{"compound": "near-interfacial oxygen vacancy in the GeO2/Ge(001) system", "system": "d = 2.7 Å from interface 1 into a-GeO2, local coordination 2 × Ge", "method": "HISS", "remark": "one site in one model; includes a wider rearrangement of the stack; its rebonding leaves an atom further out short of a bond; not converged with the cell's size; the same calculation in HSE06 missed its lab check", "0/-2 trap level above the germanium valence band edge [eV]": 0.88}
{"compound": "an O vacancy near the interface of HfO2 on Ge(001)", "system": "0.4 Å into the amorphous HfO2 from interface 1, the upper (001) face of Ge against HfO2", "method": "TASK", "remark": "one site in one model; one charge is only metastable; the same calculation in HSE06 missed its lab check", "0/-2 trap level above the germanium valence band edge [eV]": 0.80}